First-principles data

* WMoS4 (P-6m2): LDA average volume per atom 17 Å³/atom
* Ga (I-43d, no. 220), ε_[111] = +1.6%, uniaxial: PBEsol DOS near E_F (about ±0.2 eV) 0.403 states/eV per atom, E_strain 0.489 meV atom⁻¹, uniaxial normal stress (compression negative) 0.703 GPa
* Ta3RuO8 (Cm, no. 8), under 6 GPa pressure: PBEsol calculated band gap 0.0 eV
* InTaSe2 (P-6m2, no. 187): PBEsol (remark: doubtful) c-axis Drude plasma frequency 2.915 eV, ρλ along the c-axis 32.42 10⁻¹⁶ Ω m²